DFT results

According to DFT (PBE), TaWMo2N4 (space group P3m1) has an average DOS within approximately ±0.2 eV of the Fermi level of 0.344 states/eV per atom.
According to DFT (PBE), ordered Ge₀.₂₅Si₀.₇₅O₂ (space group C2/m) has a shortest O–neighbor distance in the first coordination shell of 1.771 angstrom and a longest O bond length in the first coordination shell of 1.926 angstrom.
At the DFT (PBEsol) level, TiTaVSi₆ (space group P2) (uniaxial [010] strain of +1%) shows an average DOS within approximately ±0.2 eV of the Fermi level of 0.302 states/eV per atom, an energy difference ΔE with respect to the unstrained lattice of 1.742 meV per atom and a longitudinal stress in uniaxial tension (+) or compression (−) of 4.293 GPa.
According to DFT (PBE), CaSrZr2O6 (space group P4/mmm) (remark: doubtful) has an orientationally averaged effective hole mass (harmonic average) of 1.299 mₑ.
At the revPBE level, KZnAs (space group P6₃/mmc) (remark: doubtful: it includes the strain energy of another functional's geometry) shows an E_form of -0.45 eV per atom.
According to DFT-LDA, Y₃Sc₂Al₃N₈ (space group Cm) has an E_form of -2.01 eV per atom.
At the revPBE level, HfGeO₄ (space group Cmmm) (+1.5% uniaxial deformation along [010], cell otherwise fixed) shows a theoretical Eg (direct) of 1.405 eV.
According to WC, InGa₅P₃As₃ (space group P3m1) (at 3 gigapascals) has a theoretical Eg (direct) of 0.609 eV.
According to DFT (PBEsol), HfNbVMoO8 (space group Pmmm) has a magnetization M of 0.30 μB per atom.
According to PET-OMat-S+D3(BJ) (machine-learned potential), W2SSe3 (space group P3m1) (-0.5% uniaxial strain along [1-100]) has an energy difference ΔE with respect to the unstrained lattice of 0.284 meV per atom and a longitudinal stress in uniaxial tension (+) or compression (−) of -0.957 GPa.
At the MACE-MPA-0+D3(BJ) (machine-learned potential) level, TiF2Br2 (space group Cmmm) (+0.8% biaxial strain in the (010) plane) (remark: without LO-TO splitting) shows an ω_max(Γ) of 334 cm-1.
According to rev-vdW-DF2, InB₂N₃ (space group C2/m) has a cell volume per atom of 10.3 Å^3/atom.